DFT results

crystal  symmetry  system  theory  remark  magnetic moment per atom [μ_B/atom]  lab value
Pt5 V1  Cmmm  -  AM05  -  0.10  -
Ag1 Co7  Fm-3m  -  r2SCAN meta-GGA  -  1.65  -
Co1 Ga2 Nb1  P4/mmm  -  optB86b-vdW+SOC  -  0.07  -
Co1 Ga1 Hf1 Mg1  F-43m  on the lattice of MgHfRhGa  revTPSS  -  0.22  -
Au1 Mn1 Nb1 Ti1  P4mm  -  AM05  -  0.64  -
NbFeP  F-43m  on the lattice of NbFeAs  DFT (PBEsol)  -  0.00  -
La1 Ni1 Sb1  F-43m  on the lattice of LuNiSb  HSE06 hybrid DFT  -  0.00  -
Fe5 Ge2 Mo1  P-4m2  -  DFT (PBEsol)  -  1.12  -
Br3 I1 O2 V2  P1  -  r²SCAN+rVV10  -  0.25  -
Mg1 Mn2 O7 Zn4  R3m  on the lattice of MgCd2Zn4O7  SOGGA  -  0.71  -
CuPd3Ni4  R-3m  -  DFT (PBEsol)  -  0.44  -
γ′-trinickel aluminide  Pm-3m  +3.6% biaxial strain in the (110) plane  r2SCAN meta-GGA  -  0.23  unstrained Ni3Al (Pm-3m): saturation moment per atom = 0.0563 μB (magnetization measurement)
Na2 Ni3  C2/m  -  DFT (PBEsol)  -  0.21  -
Co2 Ga1 Li1 S4  I-42m  -  DFT (PBEsol)  -  0.00  -
vanadium(IV) selenide  R3m  at 1 GPa  MGGAC  -  0.33  -
F2 Fe2 O1 Pb2 S2  I4/mmm  -2% biaxial strain in the (001) plane  r2SCAN meta-GGA  -  0.89  -
Cd4 Mn1 Se2 Te3  Imm2  -  r2SCAN meta-GGA  not the ground state  0.50  -
V3GeS8  Immm  -  r2SCAN meta-GGA  -  0.25  -
Cl2 Fe1 O2 Sr2  I4/mmm  -  optB86b-vdW  -  0.50  -
Ca1 Ni4 O8  R-3m  +1.5% biaxial strain in the (0001) plane, other dimensions held  mBEEF  -  0.15  -
Co2 Mo3 Ni1  P-6m2  on the lattice of Mo3Ru2Ni  DFT (PBEsol)  doubtful  0.19  -
Co1 Mn1  Pm-3m  -  r2SCAN meta-GGA  -  2.02  -
AlB2-type MnB2  P6/mmm  -  DFT-LDA  -  0.00  saturation moment per atom = 0.0833 μB (AlB2 type, bulk magnetic measurements)
Cr1 Na2 Te4 Ti1  P2/m  -  WC  -  0.50  -